Calculations on a 2D form of WMoSe4 [Pmma, #51] (1-layer slab) with LDA yield a directionally averaged hole effective mass (harmonic mean) of 0.516 mₑ.
Calculations on Sn2PtS3Se3 [Cm, #8] with rVV10 yield a directionally averaged hole effective mass (harmonic mean) of 0.368 mₑ.
With PBEsol, we obtain for MgHfTiO5 [C2/m, #12] (remark: doubtful) a directionally averaged hole effective mass (harmonic mean) of 1.044 mₑ.
Calculations on SnPtS2Se2 [C2/m, #12] with r2SCAN+rVV10+SOC yield a directionally averaged hole effective mass (harmonic mean) of 0.372 mₑ.
Calculations on In2Al2As3Sb [Pmm2, #25] with LDA (remark: doubtful) yield a directionally averaged hole effective mass (harmonic mean) of 0.098 mₑ.
With PBEsol+D3(BJ), we obtain for AlIn3Ga2As6 [P1, #1] (remark: doubtful: the gap is so narrow that the bands may be inverted) a directionally averaged hole effective mass (harmonic mean) of 0.058 mₑ.
With WC, we obtain for K4I2BrCl [I4/mmm, #139] a directionally averaged hole effective mass (harmonic mean) of 0.685 mₑ.
Calculations on HfSnSiGeO8 [I-4, #82] with PBE (remark: doubtful) yield a directionally averaged hole effective mass (harmonic mean) of 1.401 mₑ.
With LDA+U, we obtain for Ba2ZrTiO6 [Fm-3m] (remark: doubtful) a directionally averaged hole effective mass (harmonic mean) of 1.156 mₑ.
With PBE, we obtain for InAlS3 [R3c, #161] a directionally averaged hole effective mass (harmonic mean) of 0.688 mₑ, a G_H of 36.55 GPa, an isotropic Young's modulus in the Voigt–Reuss–Hill (VRH) scheme of 95.35 GPa, an elastic stiffness constant C11 of 143.3 GPa and an elastic stiffness constant C12 of 66.90 GPa.
With PBEsol, we obtain for Na2TaNbO6 [R3] (remark: doubtful) a directionally averaged hole effective mass (harmonic mean) of 4.644 mₑ.
Calculations on ZrSi2O6 [C222] with PBE (remark: doubtful) yield a directionally averaged hole effective mass (harmonic mean) of 1.892 mₑ.
Calculations on a sheet of GeS2 [P42/nmc] (1 layer) with PBEsol+D3 yield a directionally averaged hole effective mass (harmonic mean) of 0.675 mₑ.
With PW91, we obtain for InGa2AlP4 [Amm2, #38] a directionally averaged hole effective mass (harmonic mean) of 0.243 mₑ.
With revPBE+D3(BJ), we obtain for Ca12BiP2Sb3O3 [Fmm2, #42] a directionally averaged hole effective mass (harmonic mean) of 0.287 mₑ and a mixing energy relative to Ca4BiSbO and Ca4PSbO in the I4mm structure of 4.900 meV per atom.
With r²SCAN, we obtain for chromatite (calcium chromate(VI)) a directionally averaged hole effective mass (harmonic mean) of 4.654 mₑ.
With PBE, we obtain for K2AgVS4 [Fddd, #70] a directionally averaged hole effective mass (harmonic mean) of 1.312 mₑ.
With PBE+D3(BJ), we obtain for a 2D form of bismuth telluride chloride (BiTeCl) [P63mc, #186] (2 monolayers) a directionally averaged hole effective mass (harmonic mean) of 1.587 mₑ.
Calculations on LuScSiGeO7 [P1, #1] with PBEsol (remark: doubtful) yield a directionally averaged hole effective mass (harmonic mean) of 2.706 mₑ.
With PBEsol, we obtain for CsRbO2 [Imm2, #44] a directionally averaged hole effective mass (harmonic mean) of 1.785 mₑ, a G_H of 5.30 GPa, an isotropic Young's modulus in the Voigt–Reuss–Hill (VRH) scheme of 14.90 GPa, a ν_H of 0.405 and a speed of sound (longitudinal, polycrystalline) of 2.744 km s⁻¹.
Calculations on a sheet of Ge2SSe [P21/m] (3 layers) with r²SCAN (remark: doubtful) yield a directionally averaged hole effective mass (harmonic mean) of 0.564 mₑ.
With RPBE, we obtain for CaPbTe2 [R-3m, #166] a directionally averaged hole effective mass (harmonic mean) of 0.251 mₑ.
Calculations on HfSn3Se2S6 [C2/m, #12] with revPBE yield a directionally averaged hole effective mass (harmonic mean) of 0.483 mₑ.
Calculations on a 2D form of Sb4Se3Te3 [C2/m, #12] (2 monolayers) with r2SCAN+D4 yield a directionally averaged hole effective mass (harmonic mean) of 0.397 mₑ.
With vdW-DF-cx, we obtain for GeSb2Se4 [R3m, #160] (remark: doubtful: the gap is so narrow that the bands may be inverted) a directionally averaged hole effective mass (harmonic mean) of 0.135 mₑ.
With PBE, we obtain for BaSrTiPbO6 [Pmm2, #25] (remark: doubtful) a directionally averaged hole effective mass (harmonic mean) of 1.323 mₑ, a G_H of 49.06 GPa, an isotropic Young's modulus in the Voigt–Reuss–Hill (VRH) scheme of 125.0 GPa, a ν_H of 0.274, a speed of sound (longitudinal, polycrystalline) of 4.919 km s⁻¹ and a transverse acoustic velocity v_T in polycrystalline form of 2.745 km s⁻¹.
Calculations on a 2D form of CdI2-type platinum(IV) oxide (2 monolayers) with LDA (VWN) yield a directionally averaged hole effective mass (harmonic mean) of 2.144 mₑ.
Calculations on Mg2Cd2SSeTe2 [Pmm2, #25] with WC yield a directionally averaged hole effective mass (harmonic mean) of 0.297 mₑ.
Calculations on Bi2TaNbO8 [Pm, #6] with LDA yield a directionally averaged hole effective mass (harmonic mean) of 1.609 mₑ.
Calculations on Cd3SeS2 [Imm2, #44] with r2SCAN+D3(BJ) yield a directionally averaged hole effective mass (harmonic mean) of 0.327 mₑ and a mixing energy relative to CdSe and CdS in the F-43m structure of 2.936 meV per atom.
With r²SCAN, we obtain for cubic perovskite CsCdBr3 [Pm-3m] (remark: doubtful) a directionally averaged hole effective mass (harmonic mean) of 1.296 mₑ.
With PBE, we obtain for Ga4AlP5 [I-4, #82] a directionally averaged hole effective mass (harmonic mean) of 0.232 mₑ, a G_H of 50.36 GPa, an isotropic Young's modulus in the Voigt–Reuss–Hill (VRH) scheme of 124.3 GPa, an elastic stiffness constant C11 of 135.2 GPa and an elastic stiffness constant C12 of 43.91 GPa.